{"compound": "LiGaO₂", "space_group": "P4/mmm", "system": "-1.6% axial strain in the [001] direction", "method": "PW91", "remark": "doubtful", "hole effective mass mh* harmonically averaged over directions [mₑ]": 1.174}
{"compound": "HfSnCl₈", "space_group": "P2", "system": "uniaxial strain ∥ [100]: -4.5%, transverse dimensions constant", "method": "PBE+D3(BJ)", "remark": "doubtful", "hole effective mass mh* harmonically averaged over directions [mₑ]": 1.623}
{"compound": "PbSi₂C₃", "space_group": "Imm2", "system": "+2.4% axial strain in the [010] direction", "method": "GGA-PBE", "remark": "doubtful", "hole effective mass mh* harmonically averaged over directions [mₑ]": 0.896}
{"compound": "Ba₂ZrTiO₆", "space_group": "Amm2", "method": "GLLB-SC", "remark": "doubtful", "hole effective mass mh* harmonically averaged over directions [mₑ]": 1.524}
{"compound": "TaNbO₅", "space_group": "P2/m", "system": "+2.4% equibiaxial strain in (001), other strain components zero", "method": "optB88-vdW", "remark": "doubtful", "hole effective mass mh* harmonically averaged over directions [mₑ]": 4.707}
{"compound": "Cs₃IBr₂", "space_group": "P6̄m2", "method": "r²SCAN", "hole effective mass mh* harmonically averaged over directions [mₑ]": 2.557}
{"compound": "Ga₂AlN₃", "space_group": "P3m1", "method": "GGA-PBE", "hole effective mass mh* harmonically averaged over directions [mₑ]": 0.585}
{"compound": "MgCdZnO₃", "space_group": "P3m1", "method": "LDA (VWN)", "remark": "doubtful", "hole effective mass mh* harmonically averaged over directions [mₑ]": 1.072}
{"compound": "Cs₂PbO₃", "space_group": "Cmcm", "system": "+1% isotropic strain within the (001) plane", "method": "GGA-PBEsol", "remark": "doubtful", "hole effective mass mh* harmonically averaged over directions [mₑ]": 2.595}
{"compound": "InSbSe₂Te", "system": "ultrathin sheet", "method": "GGA-PBE", "hole effective mass mh* harmonically averaged over directions [mₑ]": 0.346}
{"compound": "AgNaBeF4", "space_group": "P63", "method": "MS2", "remark": "doubtful", "hole effective mass mh* harmonically averaged over directions [mₑ]": 7.617}
{"compound": "CsRbPb₂Br₆", "space_group": "P4/mmm", "method": "PBE+D3(BJ)", "hole effective mass mh* harmonically averaged over directions [mₑ]": 0.180}
{"compound": "Sr₂HfZrO₆", "space_group": "I4/m", "system": "+0.8% isotropic strain within the (001) plane", "method": "r²SCAN", "hole effective mass mh* harmonically averaged over directions [mₑ]": 2.199, "E_strained − E_unstrained [meV per atom]": 1.661, "average in-plane normal stress (+ tensile, − compressive) [GPa]": 2.384}
{"compound": "LaGaO₃", "space_group": "Imma", "system": "+1.5% axial strain in the [001] direction", "method": "LDA (VWN)", "remark": "doubtful", "hole effective mass mh* harmonically averaged over directions [mₑ]": 1.548}
{"compound": "Cd₄HgS₅", "space_group": "Imm2", "system": "+3% equibiaxial strain in (001), other strain components zero", "method": "LDA", "hole effective mass mh* harmonically averaged over directions [mₑ]": 0.133, "E_strained − E_unstrained [meV per atom]": 17.50, "average in-plane normal stress (+ tensile, − compressive) [GPa]": 3.585}
{"compound": "AlBN₂", "space_group": "Pmc2₁", "system": "+1% axial strain in the [100] direction", "method": "LDA", "remark": "doubtful", "hole effective mass mh* harmonically averaged over directions [mₑ]": 0.984}
{"compound": "Li₂PbMgP₂O₈", "space_group": "P3̄", "system": "+0.8% axial strain in the [112̄0] direction", "method": "GGA-PBE", "remark": "doubtful", "hole effective mass mh* harmonically averaged over directions [mₑ]": 4.310}
{"compound": "ZrHf₃O₈", "space_group": "C222", "method": "WC", "remark": "doubtful", "hole effective mass mh* harmonically averaged over directions [mₑ]": 1.851}
{"compound": "Li₂VNbO₆", "space_group": "R3̄", "method": "GGA-PBEsol", "remark": "doubtful", "hole effective mass mh* harmonically averaged over directions [mₑ]": 0.850}
{"compound": "ZrSi₅N₈", "space_group": "F4̄3m", "method": "GGA-PBEsol", "hole effective mass mh* harmonically averaged over directions [mₑ]": 1.408}
{"compound": "Sn₃Ge₅S₄Se₄", "system": "ultrathin sheet", "method": "LDA", "hole effective mass mh* harmonically averaged over directions [mₑ]": 0.188}
{"compound": "ZnV₂O₆", "space_group": "C2", "system": "+2.25% equibiaxial strain in (001), other strain components zero", "method": "GGA-PBE", "hole effective mass mh* harmonically averaged over directions [mₑ]": 2.430}
{"compound": "LuAl2BO6", "space_group": "R32", "method": "GGA-PBEsol", "remark": "doubtful", "hole effective mass mh* harmonically averaged over directions [mₑ]": 1.886}
{"compound": "WMoSTe₃", "space_group": "P3m1", "system": "-2.4% isotropic strain within the (0001) plane", "method": "LDA", "remark": "doubtful", "hole effective mass mh* harmonically averaged over directions [mₑ]": 1.887}
{"compound": "21R-SiC", "space_group": "R3m", "system": "+1% isotropic strain within the (0001) plane", "method": "GFN1-xTB (tight binding)", "hole effective mass mh* harmonically averaged over directions [mₑ]": 0.884, "E_strained − E_unstrained [meV per atom]": 3.407, "average in-plane normal stress (+ tensile, − compressive) [GPa]": 4.760, "lab value": "unstrained SiC (α, hexagonal, P63mc): hole mass 1 m_e"}
{"compound": "Pb3CdTe4", "space_group": "R-3m", "method": "GGA-PBE", "remark": "doubtful: the gap is so narrow that the bands may be inverted", "hole effective mass mh* harmonically averaged over directions [mₑ]": 0.225}
{"compound": "Pb₂ZrTiO₆", "space_group": "P4/mmm", "method": "PBEsol+U", "hole effective mass mh* harmonically averaged over directions [mₑ]": 0.437}
{"compound": "InAs", "system": "3 GPa", "method": "MS2", "remark": "doubtful: the gap is so narrow that the bands may be inverted", "hole effective mass mh* harmonically averaged over directions [mₑ]": 0.044, "lab value": "InAs (zincblende, F-43m) at ambient pressure: hole mass 0.41 m_e (300 K)"}
{"compound": "Pb2SnTiO6", "space_group": "Fm-3m", "method": "r²SCAN", "hole effective mass mh* harmonically averaged over directions [mₑ]": 0.556}
{"compound": "Li₂HfTeO₆", "space_group": "R3", "method": "GGA-PBEsol", "remark": "doubtful: two programs disagree under PBEsol", "hole effective mass mh* harmonically averaged over directions [mₑ]": 2.443}
{"compound": "Rb₃TaNb₂O₉", "space_group": "Cm", "system": "at the lattice parameters of K₃TaNb₂O₉", "method": "GGA-PBEsol", "remark": "doubtful", "hole effective mass mh* harmonically averaged over directions [mₑ]": 1.855}
{"compound": "In₂VPO₈", "space_group": "Amm2", "method": "rev-vdW-DF2", "hole effective mass mh* harmonically averaged over directions [mₑ]": 1.689}